Calculated properties

- WS3 (tungsten trisulfide) in P4/ncc: RPBE (remark: doubtful: it includes the strain energy of another functional's geometry) structural energy difference relative to the P6/mmm form -241.0 meV/atom